tetragonal TiTa [No. 129], biaxially strained by +3% in the (100) plane by EAM (force field) => volume 18.2 Å³/atom